First-principles data

compound  space group  case  functional  remark  result
amorphous GeSe  -  reaction Ge-Se + HF → Ge-F + H-Se of one molecule with one Ge-Se bond, at one 2.37 Å bond picked as typical, with the attacked Ge bonded to 2 Se and 2 Ge, and the leaving Se to 2 Ge at an angle of 107° to the bond  transition-state theory on r2SCAN+rVV10  not checked against measurements; a learned potential made the glass; other bonds change too; no tunnelling or back reaction  log10 prefactor (s⁻¹, incl. ZPE term, 25 °C) 13.5; log10 of the reaction rate constant k in s⁻¹ at 400 °C, starting from the molecular precursor state beside the bond 7.0; base-10 logarithm of the per-bond reaction rate in s⁻¹ under equilibrium with the gas phase (p = 1 bar, T = 400 °C) -2.0; log10 prefactor (s⁻¹, incl. ZPE term, 400 °C) 12.9; log10 of the reaction rate constant k in s⁻¹ at 900 °C, starting from the molecular precursor state beside the bond 9.3; base-10 logarithm of the per-bond reaction rate in s⁻¹ under equilibrium with the gas phase (p = 1 bar, T = 900 °C) 1.4
3C-SiC (F-43m) with Cd on 3.12% of the C sites (1.5×10²¹ cm⁻³)  -  periodic array of neutral dopants, at the undoped r2SCAN lattice, no spin-orbit coupling  TASK on r2SCAN geometries  not checked against measurements; its carriers are neither clearly free nor bound  theoretical band centre of the majority-spin Cd p impurity band in the band gap above the VBM 1.96 eV; theoretical minimum energy of the majority-spin Cd p impurity band in the band gap, measured from the valence-band edge 1.56 eV; theoretical top of the majority-spin Cd p impurity band in the band gap, measured from the valence band maximum 2.31 eV; fractional occupation of the in-gap Cd p level in the majority spin channel 100 %; Cd-projected weight of the majority-spin Cd p level within the bandgap 29 %
4H-SiC  P63mc  Cd on C's site, 4H polytype, hexagonal (h) C site, neutral, 2 unpaired electrons  r2SCAN meta-GGA  -  Cd displacement from the ideal lattice site 0.08 Å
reduced-density amorphous InGaZnO₄ (ρ = 5.24 g cm⁻³)  -  O atom (bonded to 1 In, 1 Ga and 1 Zn; 2.62 Å from the defect) at an O vacancy with one H 2.8 Å away (charge -1; as H on metal; the missing O was bonded to 2 Ga and 2 Zn; the metals nearest to the vacant site are Ga at 1.5 Å, Ga at 1.6 Å, Zn at 2.5 Å, Zn at 2.8 Å and Ga at 3.6 Å)  LAK on r2SCAN geometries  such values missed their lab check; a learned potential made the glass; metals trap two of the electrons, and in HSE06 such forms are almost never as stable as charge +1  nuclear quadrupole coupling constant C_Q of ¹⁷O 4.90 MHz